scalar-relativistic ωB97M-V gives an isolated pair of neutral Kr and Ba atoms (lowest electronic state found, relative to the separate atoms) (remark: not checked against measurements) an interaction energy at a separation of 2.4 Å of 2.736 eV, an interaction energy at a separation of 2.6 Å of 1.433 eV, an interaction energy at a separation of 2.8 Å of 0.770 eV, an interaction energy at a separation of 3 Å of 0.437 eV, an interaction energy at a separation of 3.25 Å of 0.238 eV and an interaction energy at a separation of 3.5 Å of 0.139 eV.

scalar-relativistic r2SCAN gives an isolated pair of neutral Pd and Re atoms (lowest electronic state found, relative to the separate atoms) (remark: not checked against measurements) an interaction energy at a separation of 0.9 Å of 401.8 eV and an interaction energy at a separation of 1 Å of 242.0 eV.

scalar-relativistic LDA predicts that a neutral Be atom interacting with a neutral Zn atom in vacuum (lowest electronic state found, relative to the separated-atom limit) (remark: not checked against measurements) has an interaction energy at a separation of 0.35 Å of 680.2 eV, an interaction energy at a separation of 0.4 Å of 489.9 eV, an interaction energy at a separation of 0.45 Å of 362.3 eV, an interaction energy at a separation of 0.5 Å of 270.9 eV, an interaction energy at a separation of 0.6 Å of 153.3 eV and an interaction energy at a separation of 0.7 Å of 89.06 eV.

scalar-relativistic MP2 predicts that a neutral Ca atom interacting with a neutral Re atom in vacuum (lowest electronic state found, relative to the separated-atom limit) (remark: not checked against measurements; lacks spin-orbit coupling, which matters here) has an interaction energy at a separation of 1.6 Å of 8.878 eV, an interaction energy at a separation of 1.8 Å of 4.146 eV, an interaction energy at a separation of 2 Å of 2.337 eV, an interaction energy at a separation of 2.2 Å of 1.883 eV and an interaction energy at a separation of 2.4 Å of 1.180 eV.

scalar-relativistic PBE0 gives an isolated pair of neutral Se and Xe atoms (lowest electronic state found, relative to the separate atoms) (remark: not checked against measurements) an interaction energy at a separation of 0.3 Å of 10730.9 eV, an interaction energy at a separation of 0.35 Å of 7310.1 eV, an interaction energy at a separation of 0.4 Å of 5086.9 eV, an interaction energy at a separation of 0.45 Å of 3589.4 eV, an interaction energy at a separation of 0.5 Å of 2621.3 eV and an interaction energy at a separation of 0.6 Å of 1504.2 eV.

scalar-relativistic r2SCAN predicts that a neutral Zr atom interacting with a neutral La atom in vacuum (lowest electronic state found, relative to the separated-atom limit) (remark: not checked against measurements) has an interaction energy at a separation of 0.35 Å of 8559.1 eV, an interaction energy at a separation of 0.4 Å of 5876.4 eV, an interaction energy at a separation of 0.45 Å of 4218.9 eV, an interaction energy at a separation of 0.5 Å of 3126.1 eV, an interaction energy at a separation of 0.6 Å of 1785.2 eV and an interaction energy at a separation of 0.7 Å of 1034.3 eV.

scalar-relativistic PBE0 predicts that a neutral Br atom interacting with a neutral Hf atom in vacuum (lowest electronic state found, relative to the separated-atom limit) (remark: not checked against measurements; lacks spin-orbit coupling, which matters here) has an interaction energy at a separation of 1.8 Å of 2.762 eV, an interaction energy at a separation of 2 Å of -1.962 eV and an interaction energy at a separation of 2.2 Å of -3.853 eV.

scalar-relativistic PBE0 predicts that an isolated pair of neutral P and Zr atoms (lowest electronic state found, relative to the separate atoms) (remark: not checked against measurements) has an interaction energy at a separation of 0.2 Å of 10987.8 eV, an interaction energy at a separation of 0.25 Å of 6731.7 eV, an interaction energy at a separation of 0.3 Å of 4391.6 eV, an interaction energy at a separation of 0.35 Å of 3033.3 eV, an interaction energy at a separation of 0.4 Å of 2189.2 eV and an interaction energy at a separation of 0.45 Å of 1596.3 eV.

scalar-relativistic ωB97M-V predicts that a neutral Kr atom interacting with a neutral Te atom in vacuum (lowest electronic state found, relative to the separated-atom limit) (remark: not checked against measurements) has an interaction energy at a separation of 0.3 Å of 10980.5 eV, an interaction energy at a separation of 0.35 Å of 7509.8 eV, an interaction energy at a separation of 0.4 Å of 5229.2 eV, an interaction energy at a separation of 0.45 Å of 3701.6 eV, an interaction energy at a separation of 0.5 Å of 2710.6 eV and an interaction energy at a separation of 0.6 Å of 1566.4 eV.

scalar-relativistic LDA gives a neutral Lu atom interacting with a neutral Hf atom in vacuum (lowest electronic state found, relative to the separated-atom limit) (remark: not checked against measurements; lacks spin-orbit coupling, which matters here) an interaction energy at a separation of 1.8 Å of 3.753 eV, an interaction energy at a separation of 2 Å of 0.017 eV, an interaction energy at a separation of 2.2 Å of -1.530 eV and an interaction energy at a separation of 2.4 Å of -2.093 eV.

scalar-relativistic ωB97M-V predicts that a neutral K atom interacting with a neutral Xe atom in vacuum (lowest electronic state found, relative to the separated-atom limit) (remark: not checked against measurements) has an interaction energy at a separation of 0.6 Å of 1035.6 eV, an interaction energy at a separation of 0.7 Å of 628.1 eV, an interaction energy at a separation of 0.8 Å of 409.4 eV, an interaction energy at a separation of 0.9 Å of 279.1 eV, an interaction energy at a separation of 1 Å of 195.9 eV and an interaction energy at a separation of 1.1 Å of 138.9 eV.

scalar-relativistic LDA gives a neutral Na atom interacting with a neutral Br atom in vacuum (lowest electronic state found, relative to the separated-atom limit) (remark: not checked against measurements) an interaction energy at a separation of 0.5 Å of 788.2 eV, an interaction energy at a separation of 0.6 Å of 461.0 eV, an interaction energy at a separation of 0.7 Å of 269.8 eV, an interaction energy at a separation of 0.8 Å of 160.2 eV, an interaction energy at a separation of 0.9 Å of 98.62 eV and an interaction energy at a separation of 1 Å of 63.22 eV.